DFT results

formula; symmetry; case; theory; remark; result
Cs2PaF6 (cesium protactinium fluoride); P-3m1; -; r²SCAN+rVV10; -; energy of formation -3.7 eV per atom
intermetallic Cu7Ga; Fm-3m; -; r²SCAN, from the optical spectrum; -; plasma energy of the free electrons 7.77 eV
As1 In1 Te1 Zn1; I2_12_12_1; -; DFT-HSE06; -; calculated least direct gap 1.10 eV
LaIrO3 (lanthanum iridium oxide); Pnma; -; phonons at Γ and the response to a field (r²SCAN); -; "static permittivity, as AMSET was given it 20.0; polar phonon's effective energy 37 meV"
La1 O6 Sb1 Sn1; P312; -; DFT-r2SCAN; -; energy of formation -2.4 eV per atom
Rb3Ag2F6 (rubidium silver fluoride); I4/mmm; -; DFT-r2SCAN; -; energy of formation -2.2 eV per atom
NaBiSe2 (sodium bismuth selenide); R-3m; -; DFT-HSE06; -; calculated band gap 1.7 eV
Mg2ZnTe3 (magnesium zinc telluride); Cc; -; DFT-HSE06; -; volume 32 Å³ per atom
Er2 O2 Te1; C2/c; -; DFT-r2SCAN; 4f moments left out; net moment 0.0 μB per atom
CrAl7; Cmmm; (201) surface; DFT-r2SCAN; -; work function 4.2 eV
Sc5MgIn3; P63/mcm; -; DFT-PBEsol; -; volume 22 Å³ per atom
Ag2ZnSnS4 (silver zinc tin sulfide); I-42m; (001)-oriented surface; DFT-r2SCAN; -; surface energy 0.4 J/m²
BaLu2O4 (barium lutetium oxide); Pnma; -; strained cells' stresses (r²SCAN); -; longitudinal modulus, as AMSET was given it 230 GPa
Cr2Mn3Ga; P4/mmm; (103) surface; DFT-r2SCAN; -; surface energy 1.4 J/m²
intermetallic RbAu3Ga2; Pnma; -; DFT-r2SCAN; -; bulk modulus 68 GPa
Pt2MnAl; I4/mmm; -; DFT-r2SCAN; -; energy of formation -0.9 eV per atom